According to ωB97X-D3(BJ), gaseous disilazane has a Hirshfeld charge on each SiH₃ group of 0.13 e and a stockholder (Hirshfeld) charge on the NH group of -0.25 e.

At the ωB97X-D3(BJ) level, gaseous NSi2H6⁻ (singlet, anion of: disilylaminyl radical) shows a Hirshfeld charge on each SiH₃ group of -0.19 e and a net atomic charge of nitrogen in the Hirshfeld scheme of -0.62 e.